Simulation summary

Q: What does WC give for FeNi₂Pd [R3m]?
A: The total magnetic moment per atom is 1.06 μB per atom.

Q: What does DFT (PBEsol) give for RuFe2Ni [P4/mmm]?
A: The total magnetic moment per atom is 1.66 μB per atom.